Computed values

Compound & Symmetry & Theory & Mean atomic volume [Å³ per atom] \\
\hline
RbY(CN$_2$)$_2$ & Pbcn, no. 60 & r²SCAN & 16.9 \\
Li6Cu4Be5HfSn4S20 & I-4 & r2SCANh & 19.0 \\
Ba$_8$As$_2$Se$_5$ & I4/mmm, no. 139 & HSE06+D3 & 37.4 \\
Ga$_7$AlP$_8$ & F$\bar{4}$3m, no. 216 & r²SCAN & 20.3 \\